1. Al3ZnNaAs4 (space group P63mc, no. 186): r²SCAN volume per atom 22 A^3/atom
2. CdCs2P2O7 (space group C2/c, no. 15): HSE calculated minimum direct band gap 5.74 eV